DFT results

crystal & space group & system & functional & remark & result \\
\hline
Ag2USi2 & P4/nmm, tetragonal & - & r²SCAN & - & calculated band gap 0.00 eV \\
Al2Pt2Lu & P4/nmm, tetragonal & - & MS-B86bl & - & formation energy -1.11 eV/atom \\
AuIr3Y4 & P4/mmm, tetragonal & under an applied pressure of 3 GPa & HSE & - & calculated band gap 0.00 eV \\
Ru2CoSb & Fm-3m, cubic & - & rVV10 & - & volume 15.1 Å³/atom \\
CrRbCs2F6 & Fm-3m, cubic & - & PBEsol+DMFT & - & largest lasting moment of a d shell in the paramagnet 2.926 μB; largest instantaneous moment of a d shell 3.010 μB \\
Zn2La3N3P2 & I4/mmm, tetragonal & - & MACE-MPA-0 (machine-learned potential) & - & shear modulus (Hill average) 30.91 GPa; Young's modulus (Hill average) 83.26 GPa; elastic constant C11 144.1 GPa; elastic constant C12 58.93 GPa; elastic constant C13 54.11 GPa; elastic constant C33 200.7 GPa \\
La4Ru4AlGa & C2 & -1.2% biaxial strain in the (100) plane & HSE & - & density of states within about 0.2 eV of the Fermi level 0.333 states/eV per atom; energy relative to the unstrained cell 2.093 meV/atom; mean in-plane stress, positive in tension -1.159 GPa \\
Al3In3P5Sb & P3m1, trigonal & -3% equibiaxial strain in (10-10) & GGA-PBEsol & - & density of states within about 0.4 eV of the Fermi level 0.088 states/eV per atom; energy relative to the unstrained cell 16.43 meV/atom; mean in-plane stress, positive in tension -3.816 GPa \\
TlRb2Br3 & Immm, orthorhombic & - & mBEEF & - & volume 41.4 Å³/atom \\
Ga2CdSc2 & P4/mbm, tetragonal & - & BEEF-vdW & doubtful: it relaxed to a cell whose proportions differ from the given one's by over 8% & density of states within about 0.2 eV of the Fermi level 0.690 states/eV per atom \\
InBiS3 & Cmc2_1, orthorhombic & - & TASK & - & hole mass (harmonic mean over directions) 0.848 m_e; median energy of the optical transitions 5.305 eV \\
Sn2AuTe3 & Immm, orthorhombic & - & GGA-PBEsol & - & density of states within about 0.2 eV of the Fermi level 0.398 states/eV per atom \\